Calculations on a calcium atom occupying a gallium lattice site (CaGa) in monoclinic gallium(III) oxide (on the 4i site with 6 O neighbours at a mean 2.00 Å) with DD-RSH-CAM (remark: a lower state may be missing; the carriers may be the host's own; a charge may not be stable; the host's gap may be too wide; this method missed its lab check) yield a transition level above valence band (+1/0) of 1.34 eV and a transition level below conduction band (+1/0) of 4.40 eV.

With RPBE, we obtain for interstitial H in Ni2Si in Pnma (remark: not checked against measurements) a formation energy relative to that of H's most stable site (extreme Ni-rich limit, where a native defect costs no energy) of 0.67 eV, a formation energy relative to that of H's most stable site (extreme Si-rich limit, where a native defect costs no energy) of 0.29 eV and a formation energy relative to that of H's most stable site (chemical potentials midway between their two extremes) of 0.00 eV.

Calculations on MeSO3H adsorbed on bare Mo(110) (coverage 0.89 per nm², intact) with vdW-DF2 (remark: at best metastable, as a reacted form is lower in r2SCAN+rVV10) yield a shortest bond from adsorbate O to surface Mo of 2.50 Å.

Calculations on ZnO with 33.3% cation-site Be doping in the layered-hexagonal (h-BN-type) phase, layers held planar (stress-free, one quasi-random Zn32Be16O48 cell) with DFT-LDA (remark: not checked against measurements) yield an energy relative to the wurtzite phase of 222.9 meV per formula unit.

Calculations on a free pair of neutral krypton and niobium atoms (lowest electronic state found, relative to the separate atoms) with scalar-relativistic LDA (remark: not checked against measurements) yield an interaction energy (0.3 Å apart) of 9243.0 eV, an interaction energy (0.35 Å apart) of 6159.6 eV, an interaction energy (0.4 Å apart) of 4303.1 eV, an interaction energy (0.45 Å apart) of 3139.8 eV, an interaction energy (0.5 Å apart) of 2260.2 eV and an interaction energy (0.6 Å apart) of 1215.6 eV.

With r2SCAN+rVV10, we obtain for the reaction Sn-O + HF → Sn-F + H-O of one molecule with one Sn-O bond in a-SnO2 (at one 2.25 Å bond picked as typical, with the attacked Sn bonded to 6 O, and the leaving O to 3 Sn at angles of 106° and 118° to the bond) (remark: a learned potential made the glass; other bonds change too; the molecule splits at another bond first) a zero-point correction to the reaction energy (from the free gas and the empty glass) of 0.12 eV.

Calculations on the EI fragmentation GeF3(OH) + e⁻ → [OH]⁺ + GeF3 + 2e⁻ (gas phase) with CCSD(T)//ωB97X-D3(BJ) (remark: not checked against measurements) yield a thermochemical threshold energy at 0 K of 17.49 eV.

Calculations on I loss from cyclic CH(SiI2)CHCHCHCH* to cyclic CH(SiI)CHCHCHCH* and adsorbed I on Si-terminated NbSi2(10-12) with RPBE//rev-vdW-DF2 (remark: a bond is so stretched that an adsorbate may be little more than its pieces) yield an activation barrier from the adsorbed reactant of 0.08 eV.